Task: estimate the r2SCAN+rVV10 with the gap of HSE06, with independent particles result for SrIn2As2 (strontium indium arsenide) in P63/mmc, hexagonal.
Answer: k_film(193 nm) 2.28 and thin-film refractive index (n) at λ = 193 nm 1.04